Calculated properties

At the r2SCAN+D4 level, Pt2Al3O6H (P-3m1) shows a volume of 9.4 Å³ per atom.
According to r2SCAN, quasi-harmonic to first order, B21O24N5 (P312, No. 149) has a mean linear thermal expansion at 300 K by r2SCAN of -4.8 10⁻⁶/K, a mean linear thermal expansion from 300 to 1000 K by r2SCAN of -3.5 10⁻⁶/K, a mean Grüneisen parameter at 300 K by r2SCAN of -0.32 and a thermal pressure coefficient at 300 K by r2SCAN of -0.24 MPa/K.
According to r2SCAN+U+rVV10, LuCuO3 (Pbcm) has a shear modulus of 70 GPa and a Young's modulus of 183 GPa.
At the r2SCAN+U, with HSE06's ε∞ level, Cu3VO6 (Cmc21) shows a static dielectric constant of 11.5.
At the r2SCAN meta-GGA level, Cd6TeO6F6 (R-3, No. 148) shows a shear modulus of 40.6 GPa and a Young's modulus of 109 GPa.
At the r2SCAN meta-GGA level, the (110) surface of CdAl3Sb4 (I-42m, No. 121) shows a surface energy of 0.60 J/m².
At the r2SCAN meta-GGA level, Mg4Se3S (P-43m) shows a shear modulus of 18 GPa and a Young's modulus of 50 GPa.
At the r2SCAN meta-GGA level, MgAs2 (I4_122, No. 98) shows a volume of 24.1 Å³ per atom.
According to r2SCAN meta-GGA, TiWRe2 (Fm-3m, No. 225) has a width of the hyperbolic range of photon energy of 0.00 eV, a chroma C* of 4, a lightness L* of 79, a redness a* of 3, a yellowness b* of 2 and a least plasma energy over polarisations of 3.92 eV.
At the DFT (PBEsol) level, CuAu-type ZrHg shows a theoretical band gap of 0.00 eV.
At the r2SCAN meta-GGA level, the (112) surface of MgZnBr4 (I4_1cd, No. 110) shows a surface energy of 0.18 J/m².
At the HSE06 hybrid DFT level, NiPt(CN)6 (Fm-3m) shows a theoretical least direct gap of 6.13 eV.
According to HSE06 hybrid DFT, BaMgPd2O6 (P-31m, No. 162) has a theoretical least direct gap of 3.66 eV.
At the r2SCAN meta-GGA level, In3SnN4 (P-43m, No. 215) shows a bulk modulus of 132 GPa.
According to Boltzmann equation in PET-MAD, on a structure that the potential relaxed and DFT didn't, Mg2SeS (R3m, No. 160) (temperature: 300, grain: 20) has a mean lattice thermal conductivity at 300 K by the Boltzmann equation in a learned potential of 20.85 W/(m K), a lattice thermal conductivity in its best direction at 300 K by the Boltzmann equation in a learned potential of 23.43 W/(m K), a lattice thermal conductivity in its worst direction at 300 K by the Boltzmann equation in a learned potential of 15.70 W/(m K), a ratio of the best direction's lattice thermal conductivity to the worst's at 300 K by the Boltzmann equation in a learned potential of 1.49, a mean lattice thermal conductivity with one isotope of each element at 300 K by the Boltzmann equation in a learned potential of 22.40 W/(m K) and a mean width of the phonons, as a share of their frequency, at 300 K by the Boltzmann equation in a learned potential of 0.66 %.
At the r2SCAN meta-GGA level, 1T-SiTe2 shows a ratio of the second-greatest to the greatest of the three principal plasma energies of 1, a share of sunlight that a flat surface absorbs of 59 %, a transmittance of daylight through a film 10 nm thick of 41 %, a plasmonic quality −ε1/ε2 at 633 nm of 0.00, a reflectance at 633 nm of 43 % and a contrast of the reflectance between polarisations at 633 nm of 11 points.